DFT results

crystal, symmetry, system, method, remark, surface energy σ [J m-2]
tetragonal TiCr₂, No. 139, (101) surface plane, r2SCAN, -, 2.14
monoclinic Li₄CuGaSe₄, No. 11, (100) surface plane, r2SCAN, -, 0.29
orthorhombic CoNiZnGa₅, No. 31, "(001) surface plane, NM calculation", r²SCAN+rVV10, -, 1.47
orthorhombic Pb₃Pt₂Sn₅O₂₀, No. 65, (021) surface plane, r2SCAN, may be polar, 1.38
orthorhombic Mg₆Rh, No. 63, (100) surface plane, r2SCAN, -, 0.85
orthorhombic Li₃SbSe₄, No. 33, (210) surface plane, r²SCAN+rVV10, -, 0.36
tetragonal Nb₅WOs₂, No. 115, (111) surface plane, r2SCAN, -, 3.05
orthorhombic LaCu₃, No. 51, (001) surface plane, r²SCAN+rVV10, -, 1.09
tetragonal Ba₃HfO₅, No. 140, (100) surface plane, r2SCAN, -, 0.52
tetragonal Ca₂Cu₂Si, No. 139, (101) surface plane, r2SCAN, perhaps lowered by a distortion, 0.49
tetragonal HfNbSi, No. 139, (112) surface plane, r2SCAN, -, 2.08
orthorhombic Fe₂GeB₂, No. 65, (131) surface plane, r2SCAN, -, 0.92
tetragonal Pd₃Pb₃Bi₄, No. 97, (110) surface plane, r²SCAN+rVV10, -, 0.64
VPt8, I4/mmm, (301) surface, PBEsol, -, 2.00
tetragonal CdAl₂SiSb₄, No. 121, (116) surface plane, r²SCAN+rVV10, -, 0.76
orthorhombic BaCu₆Si₂, No. 63, (011) surface plane, r2SCAN, -, 1.19
PdInGa, F-43m, (110) surface, r2SCAN, -, 0.93
orthorhombic ZnBe₃Te₄, No. 31, (110) surface plane, r2SCAN, -, 0.36
triclinic La₃₁YCTe₂₃, No. 1, (110) surface plane, r²SCAN+rVV10, perhaps lowered by a distortion, 0.90
orthorhombic TiTa₂Co₂CuInSn₂, No. 44, "(010) surface plane, NM calculation", r2SCAN, -, 2.15
tetragonal KCu₃O₄, No. 123, (001) surface plane, r²SCAN+U+rVV10, may be polar, 0.61
tetragonal Zr₂Co₂Ga₃Al₇, No. 107, "(001) surface plane, NM calculation", r2SCAN, -, 1.44
tetragonal Ta₂MoTe₂, No. 139, (001) surface plane, r²SCAN+rVV10, -, 0.25
tetragonal ordered Ba₀.₅Sr₀.₅H₂, No. 123, (101) surface plane, r2SCAN, -, 0.30
monoclinic Ca₇La₄Ge₆, No. 12, "(100) surface plane, alternative termination", r2SCAN, -, 0.63
monoclinic TaNbO₅, No. 9, (100) surface plane, r²SCAN+rVV10, -, 1.22
orthorhombic Tl₂WO₄, No. 20, (110) surface plane, r²SCAN+rVV10, -, 0.28
monoclinic CoSiTe, No. 14, "(100) surface plane, NM calculation", r²SCAN+rVV10, -, 1.00
orthorhombic PdSn₂, No. 64, (210) surface plane, r2SCAN, -, 0.66
rhombohedral CeIn(BO₃)₂, No. 148, (10-14) surface plane, r2SCAN, -, 0.79
monoclinic BaBiO₃, No. 12, (111) surface plane, r²SCAN+rVV10, -, 0.81
tetragonal AcCuSb₂, No. 139, (101) surface plane, r²SCAN+rVV10, -, 0.91